Computed values

We ran HSE06 hybrid DFT on a film with its surfaces parallel to the (100) planes of barium ruthenium zinc phosphide (BaRuZnP) (about 8 Å thick (on the ordered crystal's own axes)) and found that its work function is 2.85 eV.

We ran vdW-DF3-opt2 on the intermetallic TiRh2Sn (100) surface in I4/mmm (8.2 Å film) and found that its work function is 4.52 eV.

When the intermetallic CaZn3Al (100) surface in I4mm (10.4 Å film) is calculated with r2SCAN meta-GGA, the work function is 3.81 eV.

When a (100)-oriented surface of strontium palladium indium silicide (SrPd2InSi) in P4/nmm (8.7 Å film) is calculated with rev-vdW-DF2, the work function is 3.81 eV.

When a (110)-oriented surface of iron silicide (FeSi) in Pm-3m (5.8 Å film) is calculated with rMS-RPBEl, the work function is 4.78 eV.

We ran DFT (PBEsol) on the (100) surface of Rh2InSn in I4/mmm (4.4 Å film) and found that its work function is 4.61 eV.

When the intermetallic BaSrAu4 (100) surface in Immm (7.1 Å film) is calculated with DFT (PBEsol), the work function is 3.34 eV.

When the intermetallic Mg3Gd (110) surface in Fm-3m (7.7 Å film) is calculated with DFT (PBEsol) (remark: not the ground state), the work function is 3.65 eV.

We ran r²SCAN+SOC on the intermetallic MgLa2 (001) surface in Cmcm (8.6 Å film) (remark: doubtful: the cells may differ in a second way, such as a distortion that only some of them made, so their differences needn't come from the stated change) and found that its work function is 3.10 eV.

When the intermetallic CaAg3In (100) surface in I4mm (8.2 Å film) is calculated with DFT (PBEsol), the work function is 3.79 eV.

We ran HSE06 hybrid DFT on a (110)-oriented surface of lanthanum antimonide (LaSb) in P4/mmm (8.8 Å film) and found that its work function is 3.47 eV.

When the intermetallic Sc5ZrRu6 (001) surface in Immm (6.7 Å film) is calculated with HSE06 hybrid DFT, the work function is 4.21 eV.

When the (001) surface of BaIrIn2 in Cmcm (4.0 Å film) is calculated with BEEF-vdW, the work function is 3.54 eV.

We ran DFT (PBEsol) on a film with its surfaces parallel to the (100) planes of intermetallic Ti2MoAl3 (about 8 Å thick (on the ordered crystal's own axes)) and found that its work function is 4.22 eV.

We ran HSE12 on the intermetallic LaPdAuSn2 (100) surface in P4/nmm (9.2 Å film) and found that its work function is 4.19 eV.

We ran DFT (PBEsol) on a (100)-oriented surface of calcium copper arsenide (CaCu2As2) in P4/nmm (6.2 Å film) and found that its work function is 4.35 eV.

When a film with its surfaces parallel to the (010) planes of barium silicide (BaSi2) (about 8 Å thick, with La for the outermost Ba) is calculated with r2SCAN meta-GGA, the work function is 3.95 eV.

We ran MVS on the Nb3Hf2C2N3 (100) surface in C2/m (18.4 Å film) and found that its work function is 4.67 eV.

When the intermetallic Au2Ga5 (001) surface in C2/c (4.9 Å film) is calculated with HSE06 hybrid DFT, the work function is 4.40 eV.

When the intermetallic MgRh4Zn3 (11-20) surface in R-3m (4.2 Å film) is calculated with HSE06 hybrid DFT, the work function is 4.57 eV.

When the NaCl-type YS (001) surface (10.9 Å film) is calculated with r2SCAN meta-GGA, the work function is 2.33 eV.

When the (100) surface of PdAu4In in C2/m (13.0 Å film) is calculated with DFT-LDA, the work function is 4.90 eV.

When the Hf3C2O (100) surface in C2/m (14.6 Å film) is calculated with DFT (PBEsol), the work function is 2.88 eV.

We ran rev-vdW-DF2 on a nanosheet of hafnium tantalum selenide (Hf2TaSe6) in C2/m (2 layers) (remark: doubtful) and found that its work function is 5.16 eV.

We ran DFT (PBEsol) on the intermetallic Ba2Ca3Ag2 (110) surface in C2/m (12.6 Å film) and found that its work function is 2.61 eV.

We ran r2SCAN meta-GGA on a (110)-oriented surface of rubidium lanthanum osmium oxide (Rb2LaOsO6) in Fm-3m (12.1 Å film) and found that its work function is 3.66 eV.

When the intermetallic Ru2NiAl3 (101) surface in P4/mmm (8.4 Å film) is calculated with SG4, the work function is 3.93 eV.

We ran HSE06 hybrid DFT on the SnZr4PN2 (11-20) surface in P-6m2 (8.3 Å film) and found that its work function is 3.28 eV.

When the Cu4Ca2SiGe (10-10) surface in P-3m1 (7.1 Å film) is calculated with PBEsol+D3, the work function is 3.48 eV.

We ran HSE06 hybrid DFT on a (110) film of NbRuRhAl (about 8 Å thick, with Ga for the outermost Al) and found that its work function is 4.36 eV.

We ran r2SCAN meta-GGA on the intermetallic YZn4Ga2 (110) surface in Cmmm (11.6 Å film) and found that its work function is 4.50 eV.

We ran HSE06 hybrid DFT on a (101) film of Y5RuAg4 (about 10 Å thick (on the ordered crystal's own axes), with Au for the outermost Ag) and found that its work function is 3.49 eV.